| Formula | System | Theory | Remark | Interplanar distance across the Ru/Hf2Si interface (Ru lower, Hf2Si upper) [Å] |
|---|---|---|---|---|
| hcp Ru(0001) / Hf-terminated CuAl2-type Hf2Si(110) junction | bottom-to-top order, 4:1 surface-cell match, maximum strain 2.3%, 27° twist between close-packed rows of successive crystals | r²SCAN | an idealized interface; the two crystals' first layers interlock | 0.40 |